DFT results

Q: What does r²SCAN+rVV10 give for the etch step (*N)2(*NH)SiH + HF(g) + NH3(g) → (*N)(*NH)SiHF + *NH + NH3(g) (HF breaking the Si-N back bond (to *N), with NH3 as the proton's relay) on β-Si3N4(0001) with 6.0 × 10¹⁴ Si-H and 6.0 × 10¹⁴ NH cm⁻² (computational cell spanning 1.50 nm² in the surface plane) (remark: not checked against measurements; a better way to the gas may need less)?
A: The E_des of the gaseous product is 0.33 eV.